Calculated properties

beta-Si₃N₄ (P6₃/m, No. 176), (Oᵢ–O_N) defect complex, charge 0, spin 1/2, on the N site with 3 Si at a mean 1.73 Å, about Cs symmetry, nucleus: N with 3 Si at 1.77 Å, 2.22 Å from the atom with the most spin; HSE06; smallest-magnitude principal value of the ¹⁴N hyperfine tensor: 4.79 MHz; ¹⁴N HFC principal value Aii (second largest in magnitude): 4.92 MHz; largest-magnitude principal component of the nitrogen-14 hyperfine interaction: 52.2 MHz; part of the ¹⁴N hyperfine constant a_iso due to core-electron spin polarization: -15.7 MHz
sinoite (Si₂N₂O), V_Si, charge +1, spin 1/2, about C1 symmetry, nucleus: N with 3 Si at 1.72 to 1.74 Å, 2.48 Å from the atom with the most spin; HSE06 (remark: the state is in doubt); smallest-magnitude principal value of the ¹⁴N hyperfine tensor: 0.91 MHz; ¹⁴N HFC principal value Aii (second largest in magnitude): 1.04 MHz; largest-magnitude principal component of the nitrogen-14 hyperfine interaction: 31.9 MHz; part of the ¹⁴N hyperfine constant a_iso due to core-electron spin polarization: -10.1 MHz
AlN, C_N, charge +2, spin 1/2, about Cs symmetry, nucleus: N with 1 C at 1.59 Å and 3 Al at 1.81 to 2.01 Å, 1.59 Å from the atom with the most spin; HSE06 (remark: this charge is never the stable one; the ground state is unsure); smallest-magnitude principal value of the ¹⁴N hyperfine tensor: -3.19 MHz; ¹⁴N HFC principal value Aii (second largest in magnitude): -3.97 MHz; largest-magnitude principal component of the nitrogen-14 hyperfine interaction: 12.9 MHz; part of the ¹⁴N hyperfine constant a_iso due to core-electron spin polarization: -4.68 MHz